Crystal & Symmetry & Theory & Resistivity times mean free path along worst axis [×10⁻¹⁶ Ω m²] \\
\hline
Ca2IrPd3Sb4 & P-4m2 & r2SCAN & 29.0 \\